[PBEsol on HSE06 geometries] aluminum nitride (AlN), Ta_Al center, charge -1, spin 3/2, about Cs symmetry, nucleus: Al with 4 N at 1.85 to 1.92 Å, 2.93 Å from the atom with the most spin, mean of 2 alike (remark: sensitive to the k-mesh; the sign means little, as η is near 1): quadrupole coupling constant C_Q(²⁷Al) = 1.81 MHz
[PBEsol on HSE06 geometries] theta-Al₂O₃, Hf_Al–Si_Al center, charge +1, spin 1/2, on the Al site with 4 O at a mean 1.77 Å and the Al site with 6 O at a mean 1.93 Å, about Cs symmetry, nucleus: Al with 6 O at 1.81 to 2.00 Å, 3.05 Å from the atom with the most spin, mean of 2 alike (remark: this charge is never the stable one): quadrupole coupling constant C_Q(²⁷Al) = -4.73 MHz, spin density integrated over the atom's Voronoi cell = 0.012 electrons